Computed values

According to HSE06 hybrid DFT, P on Si's site near the interface of HfO2/SiO2 on Si0.75Ge0.25(001) strained to Si (depth 3.1 Å in Si0.75Ge0.25 from interface 1, upper Si0.75Ge0.25(001)/SiO2 interface) (remark: one site in one model; shallow levels aren't counted) has a sole stable charge state within the Si0.75Ge0.25 band gap of 1 e.
At the HISS level, a Si dangling bond (backed by three O) with added Cl near the interface of SiO2 on Si0.75Ge0.25(110) strained to Si (4.3 Å into the amorphous SiO2 from interface 2) (remark: one site in one model; shallow levels aren't counted; a lower structure may be missing) shows a sole stable charge state within the Si0.75Ge0.25 band gap of 0.00 e.